DFT results

| Formula | Symmetry | System | Method | Result |
|---|---|---|---|---|
| Cs3BiO4 | Imm2 | - | B1WC | theoretical smallest valence-to-conduction band gap at the same k-point 3.570 eV |
| Li2TaO3 | Immm | - | RPA@r2SCAN | formation energy per atom -2.55 eV/atom |
| CsPbBr3 | P4/mbm | biaxially strained by -1.2% in the (001) plane | BEEF-vdW | electron effective mass 0.26 m₀ |
| Ca2CdO3 | P-3m1 | lattice fixed to that of Ca2MgO3 | GW (G₀W₀@r2SCAN) | theoretical smallest valence-to-conduction band gap at the same k-point 5.095 eV |
| YCu2Sn2 | P4/nmm | +2% biaxial strain in the (001) plane, other dimensions held | HSE12s | E_strain 9.032 meV atom⁻¹; mean biaxial stress (tension positive) 3.308 GPa |
| Mn3Mg3Se2Te4 | Cm | - | SevenNet-l3i5 (machine-learned potential) | bulk modulus B 38 GPa |
| ordered Pd3In0.5Al0.25Ga0.25 | I4/mmm | - | SevenNet-l3i5 (machine-learned potential) | stiffness matrix element C44 65.12 GPa; Hill-averaged Poisson ratio 0.364; polycrystalline longitudinal elastic wave velocity vl 4.539 km s⁻¹; S-wave velocity of the polycrystalline material 2.099 km s⁻¹; Debye temperature from elastic constants 280.6 K |
| Rh3In4 | R-3m | - | LDA | N(E) within ~0.2 eV of EF 0.489 states/eV per atom |
| Sc2OsNi | P4/mmm | - | HSEsol | theoretical electronic band gap 0.00 eV |
| Ge9C | I-4 | - | GFN1-xTB (tight binding) | lowest ω_opt(Γ) (< 0 if imaginary) 77.59 cm⁻¹ |
| Ca2PdIrIn | Pmmn | ordered Pmmn structure with 100% unlike-atom pairs | PET-OMat-S (machine-learned potential) | E − E(Pmmn order, 0% unlike pairs) 14.72 meV atom⁻¹ |
| In3GaP3Sb | Amm2 | - | r2SCAN | theoretical electronic band gap 0.54 eV |